First-principles data

r²SCAN predicts that InAlPSb (P21/m) (-2% biaxial strain in the (001) plane) has a volume per atom of 22 Å³ per atom. r²SCAN+D3(BJ) predicts that Br1 Ir1 Se1 (Pmmn) (pressure: 2 GPa) has a maximum first-shell bond length around selenium of 2.486 angstrom and a ΔV/V0 of -5.495 %. r²SCAN+D3(BJ) gives S3 Se3 Sn2 Ti1 (R3) (uniaxial [11-20] strain of -2%) a strain energy per atom of 3.085 meV/atom and an applied uniaxial stress (σ > 0 for tension) of -2.022 GPa. PBEsol+DMFT gives Ge3 V5 (P63/mcm) (uniaxial [1-100] strain of -1%) a highest long-lived on-site d-electron moment in the paramagnetic (PM) phase of 0.615 μB, a largest instantaneous d-shell magnetic moment of 2.031 μB and a quasiparticle mass renormalization of 1.558.